Crystal, Case, Functional, Remark, Result
α-cristobalite SiO₂ (101) with silanol number α_OH = 4.9 nm⁻² (single silanols), "O atom (in C2H6AlO3; bonded to 2 O) of the adsorbed product of the step O-AlMe2* + O3 → O-AlMe(CH2-OOOH)* (earlier: AlMe3 monomer binds at O-H and loses Me as CH4), at a coverage of 0.61/nm²", r2SCAN on r2SCAN+rVV10 geometries, the product may have lower forms, Bader charge of O (ground state) -0.05 e
2H-molybdenum(IV) sulfide, C interstitial, HSE, a lower state may be missing; a charge may not be stable; this method missed its lab check, lowest stable charge -2 e
the aqueous cleavage of the Si-N bond of Si(NH2)2(OH)-NHSiH3 (a cluster model of silicon nitride) by water (helped by HF), "3 further explicit waters, etchant at 1 mol/L, associative path", PBE0-D3(BJ)/SMD//B3LYP-D4, "this method missed its lab check; probably overstates the barrier, as another protonated group would leave first; ωB97M-V's Si-N barriers are far below those from measured etch rates", "Gibbs energy barrier at 25 °C (largest rise from the reactants or any minimum reached first, even off the path) 49.7 kJ/mol; log10 of the Eyring rate per bond in s⁻¹ (25 °C, 1 mol/L of etchant) 4.1"
amorphous InGaZnO_x (In/Ga/Zn molar ratio 3/1/2), "Zn atom (bonded to 4 O; 3.58 Å from the defect) at interstitial H (charge +1; as a hydroxyl; nearest metals In at 2.4 Å, In at 2.6 Å, In at 2.8 Å, In at 2.9 Å and In at 3.4 Å)", r²SCAN, "not checked against measurements; a learned potential made the glass; without the cell's charged background, about 0.2 eV higher per unit of positive charge; with the core hole its sign may differ", initial-state Zn 1s binding-energy shift (relative to its element's mean in the defect-free film) 0.61 eV; initial-state Zn 1s binding-energy shift (relative to the same atom without the defect) -0.06 eV
CH3C(O)CHC(CH2)O adsorbed on Al/Ir-terminated IrAl(110), -, rev-vdW-DF2, -, shortest bond from adsorbate C to surface Ir 2.23 Å; shortest bond from adsorbate C to surface Al 2.45 Å; shortest bond from adsorbate O to surface Al 1.84 Å; longest C-C bond length within the adsorbate 1.50 Å; longest C-O bond length within the adsorbate 1.33 Å
"CoCp2 adsorbed on TiN(111), with a full layer of NH in the places of the next N", "intact molecule, surface coverage 1.08 nm^-2", vdW-DF2, not checked against measurements; an idealized termination, adsorption energy (negative if bound) -0.50 eV
amorphous In-Zn oxide (In:Zn = 5:1), "In atom (bonded to 5 O at 2.00 to 2.24 Å), defect-free, quenched sample 2", HSE06 on r2SCAN geometries, "such values missed their lab check, which had only other elements; a learned potential made the glass", quadrupole coupling C_Q of ¹¹⁵In -228 MHz
amorphous Ga₂O₃ (a-Ga₂O₃), "Ga atom (with a share of the trapped electrons; neighbours O at 1.86, 1.89 and 1.94 Å; nearest metal Ga at 2.41 Å; 3.6 Å from the defect) at an O vacancy holding one H (charge -1; as H on metal; the missing O was bonded to 4 Ga; nearest metals Ga at 1.9 Å, Ga at 2.1 Å, Ga at 2.2 Å, Ga at 2.3 Å and Ga at 3.2 Å)", LAK on r2SCAN geometries, "such values missed their lab check; a learned potential made the glass; metals trap two of the electrons, and in HSE06 such forms are almost never as stable as charge +1", quadrupole coupling C_Q of ⁷¹Ga 21.6 MHz; field-gradient asymmetry η 0.56